[DFT-PBEsol] EuHg3 (0001) surface (P6_3/mmc, #194), film 5.0 angstroms in thickness (remark: not the ground state; doubtful): magnetic moment = 1.8 μB per atom